Simulation summary

Cs2PbCl2At2 in I4/mmm, neutral H interstitial, 35-atom cell, from the pure elements by DFT-r2SCAN => E_form 2.13 eV
(100)-oriented Cr₃Rh₄ surface in I4/mmm, 3.9 Å slab by r2SCAN+rVV10 (remark: doubtful: it includes the strain energy of another functional's geometry) => γ_surf 2.97 J m-2